Calculated properties

Calculations on PrMgSn in Pnma with r2SCAN meta-GGA yield an elastic constant (C44) of 41.6 GPa, an elastic constant (C55) of 36.5 GPa and an elastic constant (C66) of 51.7 GPa.